First-principles data

Compound  Symmetry  System  Theory  Remark  Result
BP (F-43m) with Cd on 6.25% of the B sites (2.7×10²¹ cm⁻³)  -  periodic array of neutral dopants, at the undoped r2SCAN lattice, no spin-orbit coupling  LAK on r2SCAN geometries  not checked against measurements; its carriers are neither clearly free nor bound; the valence band edge is ill-defined  computed centre of gravity of the impurity band in the band gap above the top of the valence band 0.25 eV; computed bottom of the impurity band in the band gap, measured from the valence band maximum -0.16 eV; computed E_max(in-gap impurity band) − Ev 0.78 eV; proportion of in-gap impurity band states occupied by electrons 59 %; proportion of the impurity-induced gap states residing on cadmium 15 %; contribution of the atoms neighboring Cd to the in-gap impurity band 34 %
C on Ga's site with added H near the interface of Al2O3 on GaN(0001)  -  1.3 Å into the GaN from interface 1, the Ga face, (0001), of GaN against Al2O3  DFT-r2SCAN  one site in one model; the passivant doesn't stay bonded at the defect; its depth differs with its charge; this method missed its lab check  length of the O-H bond, charge +2 0.971 Å; harmonic O-H stretch frequency at charge +2 3681 cm⁻¹; anharmonic O-H stretch vibration wavenumber, q = +2 3506 cm⁻¹; harmonic ν(O-D) at q = +2 2680 cm⁻¹; anharmonically corrected O-D stretch wavenumber for charge state +2 2586 cm⁻¹
monoclinic zirconium oxide  -  Ge_Zr–Ge_Zr center, charge +1, spin 1/2, about Ci symmetry, nucleus: O with 3 Zr at 2.09 to 2.19 Å, 2.5 Å from the atom with the most spin, mean of 2 alike  PBEsol on HSE06 geometries  -  isotropic hyperfine interaction with the oxygen-17 nucleus -5.78 MHz; A_dip(¹⁷O) (A∥ = A_iso + 2A_dip) -3.87 MHz; quadrupolar coupling constant χ of oxygen-17 -1.28 MHz; spin density integrated over the atom's Voronoi cell 0.023 electrons
HCOOH adsorbate on the clean (111) surface of nickel  -  molecular adsorption, coverage 1.20 nm⁻²  vdW-DF2  the same calculation in r2SCAN+rVV10 missed its lab check  adsorption energy E_ads (negative = exothermic) -0.46 eV
silicon vacancy close to the Si(001)/Al2O3 interface  -  in Si, 4.6 Å from interface 1 (upper Si(001) face in contact with Al2O3), site coordinated by 4 Si  DFT-HSE06  one site in one model; a metastable level; a nearby site is lower; a lower state of another sort isn't counted; includes a wider rearrangement of the stack; not converged with the cell's size; this method missed its lab check; includes rebonding  vertical charge transition level above the Si VBM (charge 0 → -1) 1.43 eV; Franck-Condon shift in the final state of the 0 → -1 charge transition 0.35 eV; vertical charge transition level above the Si VBM (charge -1 → 0) 0.65 eV; Franck-Condon shift in the final state of the -1 → 0 charge transition 0.43 eV; mass-weighted displacement ΔQ between charge states 0 and -1 6.1 amu^½ Å
rs-ZnS with 50 cation% Mg  -  unstressed, disorder represented by a single Zn24Mg24S48 quasirandom cell  r2SCAN+rVV10  this method missed its lab check  total energy difference with respect to the wurtzite phase 225.8 meV per formula unit
wurtzite aluminium nitride  P6_3mc, #186  N_i–Zr_Al center, q = 0  DFT-r2SCAN  such values missed their lab check  initial-state N 1s core-level binding energy shift relative to the pristine crystal for an atom 3.1 Å from the defect center (higher value of 2 inequivalent site types at that distance) -0.31 eV; initial-state N 1s core-level shift ΔEB with respect to the perfect crystal for the atom at 3.5 Å from the defect centre -0.38 eV; N 1s binding energy shift from the defect-free crystal in the initial-state approximation, for one atom 3.8 Å from the defect centre (lower value of 2 site types at this distance) -0.31 eV; initial-state N 1s core-level binding energy shift relative to the pristine crystal for an atom 3.8 Å from the defect center (higher value of 2 inequivalent site types at that distance) 0.64 eV; initial-state N 1s core-level shift ΔEB with respect to the perfect crystal for the atom at 3.9 Å from the defect centre 0.06 eV
3C-carborundum  -  Mg_C center, charge state 0, off-center Mg resembling a vacancy-interstitial pair, defect density 1e20 cm⁻³, RTA at 300 K  HSE06 (partly with r2SCAN force constants) + T-matrix and Boltzmann transport  the same calculation in r2SCAN missed its lab check; may not be converged in the phonon mesh; from a small supercell, whose images affect the defect strongly  phonon frequency at 50% cumulative lattice thermal conductivity 1.9 THz; phonon MFP Λ at κ_cum/κL = 50% 3900 nm